gaseous MoO2, name: molybdenum dioxide by G0W0@ωB97X-D3(BJ)//ωB97X-D3(BJ) (remark: not checked against measurements) → binding energy of occupied level 7 (counted from the highest, with levels of like energy grouped) 12.7 eV, binding energy of occupied level 8 (counted from the highest, with levels of like energy grouped) 13.0 eV, binding energy of occupied level 9 (counted from the highest, with levels of like energy grouped) 13.4 eV, binding energy of occupied level 10 (counted from the highest, with levels of like energy grouped) 13.5 eV, binding energy of occupied level 11 (counted from the highest, with levels of like energy grouped) 13.9 eV, binding energy of occupied level 12 (counted from the highest, with levels of like energy grouped) 14.1 eV
gaseous Mo(CO)(PH3), name: carbonyl(phosphine)molybdenum by G0W0@ωB97X-D3(BJ)//ωB97X-D3(BJ) (remark: not checked against measurements; a ground state's spin is unsure) → binding energy of occupied level 7 (counted from the highest, with levels of like energy grouped) 11.5 eV, binding energy of occupied level 8 (counted from the highest, with levels of like energy grouped) 13.0 eV, binding energy of occupied level 9 (counted from the highest, with levels of like energy grouped) 13.1 eV, binding energy of occupied level 10 (counted from the highest, with levels of like energy grouped) 13.3 eV, binding energy of occupied level 11 (counted from the highest, with levels of like energy grouped) 13.7 eV, binding energy of occupied level 12 (counted from the highest, with levels of like energy grouped) 13.9 eV
gaseous GaHF, name: fluorohydridogallium by G0W0@ωB97X-D3(BJ)//ωB97X-D3(BJ) (remark: not checked against measurements) → binding energy of occupied level 7 (counted from the highest, with levels of like energy grouped) 16.3 eV, binding energy of occupied level 8 (counted from the highest, with levels of like energy grouped) 27.4 eV, binding energy of occupied level 9 (counted from the highest, with levels of like energy grouped) 35.1 eV
gaseous BMe2(OH), name: hydroxydimethylborane by G0W0@ωB97X-D3(BJ)//ωB97X-D3(BJ) → binding energy of occupied level 7 (counted from the highest, with levels of like energy grouped) 15.3 eV, binding energy of occupied level 8 (counted from the highest, with levels of like energy grouped) 18.7 eV
gaseous SiH3(NsBu2), name: (di-sec-butylamino)silane (DSBAS) by G0W0@ωB97X-D3(BJ)//ωB97X-D3(BJ) → binding energy of occupied level 7 (counted from the highest, with levels of like energy grouped) 12.9 eV, binding energy of occupied level 8 (counted from the highest, with levels of like energy grouped) 13.3 eV, binding energy of occupied level 9 (counted from the highest, with levels of like energy grouped) 13.8 eV, binding energy of occupied level 10 (counted from the highest, with levels of like energy grouped) 14.3 eV, binding energy of occupied level 11 (counted from the highest, with levels of like energy grouped) 14.7 eV, binding energy of occupied level 12 (counted from the highest, with levels of like energy grouped) 15.4 eV
gaseous P(OH)2, name: dihydroxophosphorus by G0W0@ωB97X-D3(BJ)//ωB97X-D3(BJ) (remark: not checked against measurements) → binding energy of occupied level 7 (counted from the highest, with levels of like energy grouped) 14.6 eV, binding energy of occupied level 8 (counted from the highest, with levels of like energy grouped) 14.9 eV, binding energy of occupied level 9 (counted from the highest, with levels of like energy grouped) 15.6 eV, binding energy of occupied level 10 (counted from the highest, with levels of like energy grouped) 16.0 eV, binding energy of occupied level 11 (counted from the highest, with levels of like energy grouped) 18.6 eV, binding energy of occupied level 12 (counted from the highest, with levels of like energy grouped) 20.6 eV
gaseous Mo(acac)3, name: tris(acetylacetonato)molybdenum by G0W0@ωB97X-D3(BJ)//ωB97X-D3(BJ) (remark: not checked against measurements) → binding energy of occupied level 7 (counted from the highest, with levels of like energy grouped) 10.7 eV, binding energy of occupied level 8 (counted from the highest, with levels of like energy grouped) 11.0 eV, binding energy of occupied level 9 (counted from the highest, with levels of like energy grouped) 12.0 eV, binding energy of occupied level 10 (counted from the highest, with levels of like energy grouped) 12.5 eV, binding energy of occupied level 11 (counted from the highest, with levels of like energy grouped) 12.5 eV, binding energy of occupied level 12 (counted from the highest, with levels of like energy grouped) 12.9 eV
gaseous SiHF3, name: trifluorosilane by G0W0@ωB97X-D3(BJ)//ωB97X-D3(BJ) (remark: not checked against measurements) → binding energy of occupied level 7 (counted from the highest, with levels of like energy grouped) 20.8 eV, binding energy of occupied level 8 (counted from the highest, with levels of like energy grouped) 38.2 eV, binding energy of occupied level 9 (counted from the highest, with levels of like energy grouped) 38.9 eV
gaseous SiPh, name: phenylsilicon by G0W0@ωB97X-D3(BJ)//ωB97X-D3(BJ) (remark: not checked against measurements) → binding energy of occupied level 7 (counted from the highest, with levels of like energy grouped) 12.9 eV, binding energy of occupied level 8 (counted from the highest, with levels of like energy grouped) 13.1 eV, binding energy of occupied level 9 (counted from the highest, with levels of like energy grouped) 14.7 eV, binding energy of occupied level 10 (counted from the highest, with levels of like energy grouped) 14.8 eV, binding energy of occupied level 11 (counted from the highest, with levels of like energy grouped) 15.1 eV, binding energy of occupied level 12 (counted from the highest, with levels of like energy grouped) 15.2 eV
gaseous BCl3(SMe2), name: trichloro(dimethyl sulfide)boron by G0W0@ωB97X-D3(BJ)//ωB97X-D3(BJ) → binding energy of occupied level 7 (counted from the highest, with levels of like energy grouped) 14.4 eV, binding energy of occupied level 8 (counted from the highest, with levels of like energy grouped) 15.6 eV, binding energy of occupied level 9 (counted from the highest, with levels of like energy grouped) 16.1 eV, binding energy of occupied level 10 (counted from the highest, with levels of like energy grouped) 16.2 eV, binding energy of occupied level 11 (counted from the highest, with levels of like energy grouped) 16.6 eV, binding energy of occupied level 12 (counted from the highest, with levels of like energy grouped) 17.4 eV
gaseous Ga(NH2)2, name: diamidogallium by G0W0@ωB97X-D3(BJ)//ωB97X-D3(BJ) (remark: not checked against measurements) → binding energy of occupied level 7 (counted from the highest, with levels of like energy grouped) 12.9 eV, binding energy of occupied level 8 (counted from the highest, with levels of like energy grouped) 14.9 eV, binding energy of occupied level 9 (counted from the highest, with levels of like energy grouped) 15.4 eV, binding energy of occupied level 10 (counted from the highest, with levels of like energy grouped) 16.1 eV, binding energy of occupied level 11 (counted from the highest, with levels of like energy grouped) 16.3 eV, binding energy of occupied level 12 (counted from the highest, with levels of like energy grouped) 25.1 eV
gaseous TiCp(OMe)3, name: (cyclopentadienyl)trimethoxotitanium by G0W0@ωB97X-D3(BJ)//ωB97X-D3(BJ) (remark: not checked against measurements) → binding energy of occupied level 7 (counted from the highest, with levels of like energy grouped) 13.4 eV, binding energy of occupied level 8 (counted from the highest, with levels of like energy grouped) 13.9 eV, binding energy of occupied level 9 (counted from the highest, with levels of like energy grouped) 14.5 eV, binding energy of occupied level 10 (counted from the highest, with levels of like energy grouped) 14.9 eV, binding energy of occupied level 11 (counted from the highest, with levels of like energy grouped) 15.0 eV, binding energy of occupied level 12 (counted from the highest, with levels of like energy grouped) 15.2 eV
gaseous Co(SiH3), name: (silyl)cobalt by G0W0@ωB97X-D3(BJ)//ωB97X-D3(BJ) (remark: not checked against measurements) → binding energy of occupied level 7 (counted from the highest, with levels of like energy grouped) 10.7 eV, binding energy of occupied level 8 (counted from the highest, with levels of like energy grouped) 11.8 eV, binding energy of occupied level 9 (counted from the highest, with levels of like energy grouped) 11.8 eV, binding energy of occupied level 10 (counted from the highest, with levels of like energy grouped) 17.0 eV
gaseous Si(SiH3)F3, name: trifluoro(silyl)silane by G0W0@ωB97X-D3(BJ)//ωB97X-D3(BJ) → binding energy of occupied level 7 (counted from the highest, with levels of like energy grouped) 18.2 eV, binding energy of occupied level 8 (counted from the highest, with levels of like energy grouped) 19.1 eV
gaseous ZrCl2Br2, name: dibromodichlorozirconium by G0W0@ωB97X-D3(BJ)//ωB97X-D3(BJ) (remark: not checked against measurements) → binding energy of occupied level 7 (counted from the highest, with levels of like energy grouped) 12.9 eV, binding energy of occupied level 8 (counted from the highest, with levels of like energy grouped) 13.6 eV, binding energy of occupied level 9 (counted from the highest, with levels of like energy grouped) 23.9 eV, binding energy of occupied level 10 (counted from the highest, with levels of like energy grouped) 24.8 eV, binding energy of occupied level 11 (counted from the highest, with levels of like energy grouped) 38.9 eV
gaseous GeH3(NHMe), name: (methylamino)germane by G0W0@ωB97X-D3(BJ)//ωB97X-D3(BJ) → binding energy of occupied level 7 (counted from the highest, with levels of like energy grouped) 16.1 eV, binding energy of occupied level 8 (counted from the highest, with levels of like energy grouped) 18.6 eV